First-principles data

cristobalite-like GeSe₂ in I4̄2d, As_Se by HSE06 (remark: the host's gap may be too narrow; not checked against measurements) -> (0/+) donor level above the valence band 0.45 eV, (0/+) donor level below the conduction band 2.02 eV, (−/0) acceptor level above the valence band 1.37 eV, (−/0) acceptor level below the conduction band 1.11 eV
aqueous [Mn(NH3)3(H2O)3]²⁺, octahedral, sextet by ωB97M-V/SMD//B3LYP-D4 with no outer waters -> ε_HOMO -9.130 eV, energy of the lowest unoccupied molecular orbital (which may be diffuse) 0.427 eV, continuum solvation energy -820.7 kJ/mol, dipole moment (origin at the center of mass) 3.13 D
PdGa5 in I4/mcm, r2SCAN structure by PBEsol + Boltzmann transport with a constant relaxation time (remark: the same calculation in r2SCAN missed its lab check on Hall coefficients for a constant mean free path; so anisotropic that a polycrystal's value can lie far from the mean) -> ordinary RH (B ∥ a, B → 0, 295 K) 3.54 ×10⁻¹⁰ m³/C, low-field ordinary Hall coeff. (295 K, B ∥ c, n-type negative) 4.23 ×10⁻¹⁰ m³/C, direction-averaged initial slope dρ_H/dB of the ordinary Hall resistivity at 295 K (negative if electron-like) 3.77 ×10⁻¹⁰ m³/C
cubic Y₃PbC in Pm3̄m, r2SCAN-relaxed structure by LAK -> areal ballistic conductance for transport normal to the (001) plane 0.362 ×10¹⁵ S/m², areal ballistic conductance for transport normal to the (110) plane 0.338 ×10¹⁵ S/m², areal ballistic conductance for transport normal to the (111) plane 0.334 ×10¹⁵ S/m²
the gas-phase dissociation TaCl2I → TaCl2 + I by CCSD(T)//ωB97X-D3(BJ) (remark: not checked against measurements; a ground state's spin is unsure) -> BDE(0 K) 3.23 eV
the gas-phase reaction SiH3CH3 → CH3 + SiH3 by a collision-limit estimate on CCSD(T)//PBE0-D3(BJ) with Lindemann falloff (remark: not checked against measurements) -> log10 of the upper-bound rate coefficient in s⁻¹ (300 °C, 100 Pa N₂ buffer gas) -15.6
orthorhombic PtSi in Pnma, Ptᵢ by PBEsol + defect scattering theory (remark: not checked against measurements; the crystal distorts easily, so it may depend on the cell; may depend on the cell's size; may not be converged with the cell's size) -> isotropic average of the dilute-limit defect resistivity per at.% 25.3 μΩ cm per at.%, residual resistivity increase per at.% of defects along [100], dilute limit 27.3 μΩ cm per at.%, Δρ0,b/c in the dilute limit 19.4 μΩ cm per at.%, Δρ0,c per at.% in the dilute limit 29.2 μΩ cm per at.%
the aqueous cleavage of the Y-O bond of Y(OH)2(H2O)-OY(OH)2(H2O) (a cluster model of Y2O3) by HCl, 3 further explicit waters, etchant at 1 mol/L, its parts already together, a path on which the metal first binds the new group by ωB97M-V/SMD//B3LYP-D4 (remark: this method missed its lab check; includes the metal's uptake of water; the metal may hold too few waters; forms with a further bridge, which can be much lower, were left out) -> reactant complex (RC) electronic energy relative to infinitely separated reactants -213.0 kJ/mol, electronic energy of the first saddle point (Y–Cl bond formation) measured from the separated reactants -199.2 kJ/mol, Eel(intermediate) − Eel(separated reactants) with the bond intact and a new non-H2O ligand on the metal -216.3 kJ/mol, electronic energy of the second saddle point (Y-O breaking) relative to the separated-reactant asymptote -160.1 kJ/mol, relative electronic energy of the product complex (separated reactants set to zero) -175.3 kJ/mol